Computed values

amorphous SiO₂ surface carrying 4.1 × 10¹⁴ OH/cm², band of the symmetric N-C stretch of CH3 bonded to N (2 modes per cell) at the reacting site before the step O-H* + O-Hf(C5H5)(NMe2)2* → (O)2Hf(C5H5)(NMe2)* + HNMe2 (earlier: HfCp(NMe2)3 binds at O-H and loses NMe2 as HNMe2), cell area 1.5 nm² by r2SCAN+rVV10 (remark: one small patch, and a learned potential made the glass) -> mean length of the stretching bonds 1.461 Å, Cartesian force constant between the bond's two atoms (along the bond) 18.9 eV/Å², share of the named motion in the band 67 %
HfO₂ (polar orthorhombic, No. 29) doped with Y and V on 3.12% and 3.12% of the cation sites respectively, no applied stress, Hf₃₀YVO₆₄ quasirandom supercell (one configuration), homogeneous reversal via polar-spacer layer interchange by LDA (remark: the same calculation in r2SCAN+rVV10 missed its lab check; another path to the same state is lower; real films switch at far lower fields) -> intrinsic coercive field from the path's steepest slope (forward) 18.5 MV/cm, intrinsic coercive field from the path's steepest slope (backward) 19.4 MV/cm
RuCl₂(CO)₃ adsorbed on Ru(0001) with an Zn precoverage of 15.7 nm⁻², surface cell area 1.02 nm² by r2SCAN+rVV10//rev-vdW-DF2 (remark: the same calculation in rev-vdW-DF2 missed its lab check on clean surfaces; it may split as it lands; an adsorbed state may be short-lived) -> change in adsorption energy from the clean surface (positive if weaker) 2.71 eV
Zr diffusion along the coincidence interface of Cu(111) with β-Si3N4(0001), matched at 9:1 surface cells, rotated by 0°, Si3N4 strained by -0.3% and -0.3% by r²SCAN (remark: this method missed its lab check; an idealized interface) -> energy of the substitutional Zr above the most stable state of Zr there 0.32 eV, energy of the Zr interstitial or interstitialcy above the most stable state of Zr there 0.64 eV
reaction Ru(dmbd)(CO)3(g) + Al(CH3)3(g) → RuAl(s) + 9/4 CHCCCH(g) + 3 CO(g) + 29/4 H2(g), dmbd: 2,3-dimethylbutadiene by CCSD(T) with measured sublimation enthalpies and rev-vdW-DF2's formation energy of the solid -> reaction enthalpy at 298 K 11.58 eV
clean W(110), ordered monolayer of the carboxylic acid C13H10O2 (R-COOH → RCOO* + ½ H2, R = biphenyl-4-yl), 3.54 × 10¹⁴ molecules/cm², 1 per cell by rev-vdW-DF2 (remark: this kind of calculation missed its lab check; such tilts were far too large; a carboxylate has bent over, and binds through its carbon too) -> tilt of the tails from the surface normal 43 degrees
reaction CuI* → Cu* + I* on Al-terminated θ-CuAl2(001) precovered with 6.8 I per nm², surface cell area 1.46 nm² by harmonic transition-state theory on optB88-vdW//rev-vdW-DF2 (remark: the same calculation in rev-vdW-DF2 missed its lab check on clean surfaces' barriers; the surface itself rearranges; an adsorbed atom has sunk below the surface; an adsorbed state may be short-lived; the saddle has no imaginary mode on a rigid slab; the saddle is mainly another motion than the bond's breaking; may be too fast, as any rise to the separated fragments isn't counted; a reactant or product has no intact minimum) -> log10 of the backward rate constant in s⁻¹ (300 °C, per site at unit coverages) 9.2
decomposition of surface-bound RhH(CO)₄ to surface-bound Rh(CO)₄ and H on Rh(111) with 6.0 coadsorbed CO per nm², surface cell area 1.01 nm² by rev-vdW-DF2 (remark: this method missed its lab check on clean surfaces' barriers; the layer rearranges into a higher form than its reference, and a lower one may exist; the clean surface was searched harder than the layer; it binds differently on the clean surface; the clean surface's value is doubtful) -> energy of the transition state less that on the clean surface, both relative to the gas 0.71 eV